At the OFR2 level, Ti3ZnN [P63/mmc] shows an average DOS within approximately ±0.2 eV of the Fermi level of 0.395 states/eV per atom.
At the r2SCAN level, V_Ga^0 (site 2 of 2) in InGa4N5 [No. 44] (30-atom supercell) shows an average nearest-neighbor outward relaxation at the defect site of 0.230 Å and a maximum change in position of a host atom of 0.310 Å.
According to LDA, Zr_W in β-tungsten diphosphide (1 of 12 replaced) has an average DOS within approximately ±0.4 eV of the Fermi level of 0.209 states/eV per atom.
At the optB88-vdW level, Ti substituting for Sc (site 3 of 3) in Sc5Pt4Sn [P4/mmm] (1 in 20) (remark: doubtful: it includes the strain energy of another functional's geometry) shows a substitutional energy of 1.08 eV.